r2SCAN gives calcium sulfate (space group #141) a computed least direct gap of 6.79 eV.
Boltzmann equation in the hybrid HSE06, with Sc's mass set to 138.9 predicts that zircon scandium vanadate (temperature: 300, mass of: Sc, mass: 138.9) has a share of the lattice thermal conductivity that is tunnelling between modes at 300 K by the Boltzmann equation in HSE06, with one element's mass changed of 19.82 %, a share of the heat-carrying phonons' scattering that is by four-phonon collisions at 300 K by the Boltzmann equation in HSE06, with one element's mass changed of 15.2 %, a free path beyond which half of the heat is carried at 300 K by the Boltzmann equation in HSE06, with one element's mass changed of 2.5 nm, a lattice thermal conductivity along a at 300 K by the Boltzmann equation in HSE06, with one element's mass changed of 2.64 W/(m K), a lattice thermal conductivity along b at 300 K by the Boltzmann equation in HSE06, with one element's mass changed of 2.64 W/(m K) and a lattice thermal conductivity along c at 300 K by the Boltzmann equation in HSE06, with one element's mass changed of 2.71 W/(m K).